{"compound": "dissociation of adsorbed Hf(NH₂)Br₃ into adsorbed Hf(NH)Br₃ and H on the Hf/N-terminated HfN(100) surface", "method": "harmonic transition-state theory on r2SCAN+rVV10//rev-vdW-DF2", "remark": "the same calculation in rev-vdW-DF2 missed its lab check on barriers", "log₁₀ of the forward rate constant k_f (s⁻¹) at 200 °C": -0.1, "log₁₀ of the forward rate constant k_f (s⁻¹) at 300 °C": 2.2, "log₁₀ of the forward rate constant k_f (s⁻¹) at 400 °C": 3.9, "log₁₀(k_−1/s⁻¹), reverse step, per site with θ = 1 for each reacting adsorbate, T = 300 °C": -3.9}
{"compound": "reaction AlH3(N(CH3)3)* → AlH3* + N(CH3)3* on Al-terminated θ-CuAl2(001) precovered with 2.2 Me-amd per nm²", "system": "1.83 nm² cell, Me-amd: N,N'-dimethylacetamidinate", "method": "harmonic transition-state theory on RPBE//rev-vdW-DF2", "remark": "the layer has a lower arrangement that the search missed; the layer rearranges into a higher form than its reference, and a lower one may exist; no saddle, and the path may rise further; may be too fast, as any rise to the separated fragments isn't counted; the reactant is unbound in this method, so this means little", "log₁₀ of the forward rate constant k_f (s⁻¹) at 200 °C": 3.7, "log₁₀ of the forward rate constant k_f (s⁻¹) at 300 °C": 5.3, "log₁₀ of the forward rate constant k_f (s⁻¹) at 400 °C": 6.4}
{"compound": "dissociation of adsorbed O₃ to adsorbed O₂ and O on Ir(111) with 1.9 preadsorbed acetylacetonate ligands per nm²", "system": "1.61 nm² cell, acac: acetylacetonate", "method": "harmonic transition-state theory on rev-vdW-DF2", "remark": "this method missed its lab check on clean surfaces' barriers; an adsorbed state may be short-lived; it may split as it lands; no saddle was found on the path", "log₁₀ of the forward rate constant k_f (s⁻¹) at 200 °C": 13.0, "log₁₀ of the forward rate constant k_f (s⁻¹) at 300 °C": 13.1, "log₁₀ of the forward rate constant k_f (s⁻¹) at 400 °C": 13.1}
{"compound": "the reaction SiH4* + Cl* → SiH3* + HCl* on Mo(321) precovered with 7.2 Cl per nm²", "system": "1.11 nm² cell", "method": "harmonic transition-state theory on RPBE//rev-vdW-DF2", "remark": "an adsorbed state may be short-lived; it may split as it lands; the barrier may be far too high, as the path may not begin at the reactant's lowest pose; the layer rearranges into a higher form than its reference, and a lower one may exist; the path's real top is probably higher; a lower path, on which other bonds change too, may exist; only an estimate, as no saddle converged", "log10 of the site-normalized forward rate constant in s⁻¹ at unit coverages, 200 °C": -21.0, "log10 of the site-normalized forward rate constant in s⁻¹ at unit coverages, 300 °C": -15.1, "log10 of the site-normalized forward rate constant in s⁻¹ at unit coverages, 400 °C": -10.9}
{"compound": "BHCl₂* → BHCl* + Cl* on Rh(100)", "method": "harmonic transition-state theory on optB88-vdW//rev-vdW-DF2", "remark": "the same calculation in rev-vdW-DF2 missed its lab check on barriers; further bonds break past the saddle", "log₁₀ of the forward rate constant k_f (s⁻¹) at 200 °C": 12.7, "log₁₀ of the forward rate constant k_f (s⁻¹) at 300 °C": 12.7, "log₁₀ of the forward rate constant k_f (s⁻¹) at 400 °C": 12.7, "log₁₀(k_−1/s⁻¹), reverse step, per site with θ = 1 for each reacting adsorbate, T = 300 °C": 8.1, "log10 of the reactive sticking probability at 300 °C": 0.0}
{"compound": "the reaction CH3CH2I* → CH2CH2I* + H* on Ru(0001) precovered with 2.0 CH2CHCHCH2 per nm²", "system": "1.02 nm² cell", "method": "harmonic transition-state theory on optB88-vdW//rev-vdW-DF2", "remark": "the same calculation in rev-vdW-DF2 missed its lab check on clean surfaces' barriers; the saddle is mainly another motion than the bond's breaking; further bonds break past the saddle", "log₁₀ of the forward rate constant k_f (s⁻¹) at 200 °C": 11.0, "log₁₀ of the forward rate constant k_f (s⁻¹) at 300 °C": 11.2, "log₁₀ of the forward rate constant k_f (s⁻¹) at 400 °C": 11.4}
{"compound": "the reaction Al(CH3)3F* → Al(CH3)3* + F* on Al/Ru-terminated RuAl(110)", "method": "harmonic transition-state theory on r2SCAN+rVV10//rev-vdW-DF2", "remark": "the same calculation in rev-vdW-DF2 missed its lab check on barriers; a bond is so stretched that an adsorbate may be little more than its pieces; only an estimate, as no saddle converged; the slab's lower magnetic state isn't used", "log₁₀ of the forward rate constant k_f (s⁻¹) at 200 °C": 9.9, "log₁₀ of the forward rate constant k_f (s⁻¹) at 300 °C": 10.4, "log₁₀ of the forward rate constant k_f (s⁻¹) at 400 °C": 10.7}
{"compound": "reaction [CH3][N]1[SiH]2[N]([CH3])[C]12[CH3]* → cyclo[C(CH3)N(CH3)SiHN(CH3)]* on Co(0001)", "method": "harmonic transition-state theory on optB88-vdW//rev-vdW-DF2", "remark": "the same calculation in rev-vdW-DF2 missed its lab check on barriers; it probably has a faster way to split; an earlier saddle may be higher; further bonds break past the saddle", "log₁₀ of the forward rate constant k_f (s⁻¹) at 200 °C": 3.4, "log₁₀ of the forward rate constant k_f (s⁻¹) at 300 °C": 4.4, "log₁₀ of the forward rate constant k_f (s⁻¹) at 400 °C": 5.1, "common logarithm of the rate constant of the back reaction in s⁻¹ at 300 °C": 10.2, "log10 of the reactive sticking probability at 300 °C": 0.0}
{"compound": "MoO₂I* dissociation to MoOI* and O* on Mo/Si-terminated t-MoSi₂(110)", "method": "harmonic transition-state theory on optB88-vdW//rev-vdW-DF2", "remark": "the same calculation in rev-vdW-DF2 missed its lab check on barriers", "log₁₀ of the forward rate constant k_f (s⁻¹) at 200 °C": 7.6, "log₁₀ of the forward rate constant k_f (s⁻¹) at 300 °C": 8.5, "log₁₀ of the forward rate constant k_f (s⁻¹) at 400 °C": 9.0, "log₁₀(k_−1/s⁻¹), reverse step, per site with θ = 1 for each reacting adsorbate, T = 300 °C": 7.9}
{"compound": "reaction AlH(CH3)2* → AlH(CH3)* + CH3* on Al/Ni-terminated NiAl(110) precovered with 3.0 (EtCp) per nm²", "system": "A = 1.64 nm²", "method": "harmonic transition-state theory on rev-vdW-DF2", "remark": "this method missed its lab check on clean surfaces' barriers; the saddle has no imaginary mode on a rigid slab", "log₁₀ of the forward rate constant k_f (s⁻¹) at 200 °C": 7.3, "log₁₀ of the forward rate constant k_f (s⁻¹) at 300 °C": 8.2, "log₁₀ of the forward rate constant k_f (s⁻¹) at 400 °C": 8.9}
{"compound": "the reaction Al(dmap)(CH3)2* → Al(CH3)2* + dmap* on Al-terminated Ni2Al3(10-11)", "system": "dmap: 1-dimethylamino-2-propoxide", "method": "harmonic transition-state theory on optB88-vdW//rev-vdW-DF2", "remark": "the same calculation in rev-vdW-DF2 missed its lab check on barriers; the barrier may be too low, as DFT didn't follow the whole path; DFT didn't follow the whole path", "log₁₀ of the forward rate constant k_f (s⁻¹) at 200 °C": 7.3, "log₁₀ of the forward rate constant k_f (s⁻¹) at 300 °C": 8.2, "log₁₀ of the forward rate constant k_f (s⁻¹) at 400 °C": 8.9, "log₁₀(k_−1/s⁻¹), reverse step, per site with θ = 1 for each reacting adsorbate, T = 300 °C": 5.9, "log10 of the reactive sticking probability at 300 °C": 0.0}